DFT results

Q: What does evGW0 from r2SCAN give for Ca(HSO4)2·H2O (space group C2)?
A: The minimum vertical QP gap in eigenvalue-only self-consistent GW with fixed W (evGW0) is 10.49 eV.

Task: estimate the evGW0 from PBE result for ZnTe (space group F-43m).
Answer: minimum vertical QP gap in eigenvalue-only self-consistent GW with fixed W (evGW0) 2.52 eV
In the lab, ZnTe (F-43m) shows a band gap of 2.28 eV (zincblende, 300 K).

Task: estimate the evGW0 from PBE result for MgZnSi2P4 (space group Pc).
Answer: minimum vertical QP gap in eigenvalue-only self-consistent GW with fixed W (evGW0) 2.55 eV

Task: estimate the evGW0 from r2SCAN result for Na3P (space group Fm-3m).
Answer: minimum vertical QP gap in eigenvalue-only self-consistent GW with fixed W (evGW0) 2.07 eV

Task: estimate the evGW0 from PBE result for Rb2LiScF6 (space group Fm-3m).
Answer: minimum vertical QP gap in eigenvalue-only self-consistent GW with fixed W (evGW0) 12.47 eV

Q: What does evGW0 from PBE give for SrP2O6 (space group C2)?
A: The minimum vertical QP gap in eigenvalue-only self-consistent GW with fixed W (evGW0) is 9.26 eV.

Q: What does evGW0 from r2SCAN give for berlinite (AlPO4) (space group P3121)?
A: The minimum vertical QP gap in eigenvalue-only self-consistent GW with fixed W (evGW0) is 10.19 eV.

Q: What does evGW0 from r2SCAN give for okayamalite (Ca2SiB2O7)?
A: The minimum vertical QP gap in eigenvalue-only self-consistent GW with fixed W (evGW0) is 9.60 eV.